Calculated properties

Task: estimate the DFT (PBEsol) result for MnP-type nickel monogermanide (+1.5% shear deformation between [001] and [100]).
Answer: mean nearest-neighbour distance 2.324 angstrom, distance from germanium to the closest atom in its first coordination shell 2.312 angstrom and maximum distance from Ge to its first-shell neighbors 2.503 angstrom

Q: What does DFT (PBEsol) give for cubic ordered SrZr₀.₅Ti₀.₅O₃ (space group Fm3̄m) (same cell size and shape as Ba₂ZrTiO₆)?
A: The mean nearest-neighbour distance is 2.176 angstrom and the average Sr-site bond length (12 nearest neighbors) is 2.888 angstrom.

Q: What does DFT (PBEsol) give for a free-standing 2D crystal of GeIn₂S₂Te₂ (same cell size and shape as GeBi₂S₂Te₂)?
A: The mean nearest-neighbour distance is 2.752 angstrom, the thickness between the outermost atoms is 9.533 angstrom and the average In-site bond length (6 nearest neighbors) is 2.817 angstrom.

Q: What does DFT (PBEsol) give for orthorhombic CoZrN₂Cl (space group F222) (+3.6% (001) biaxial strain, out-of-plane dimension fixed)?
A: The mean nearest-neighbour distance is 2.028 angstrom, the distance from cobalt to the closest atom in its first coordination shell is 1.804 angstrom and the maximum distance from Co to its first-shell neighbors is 1.805 angstrom.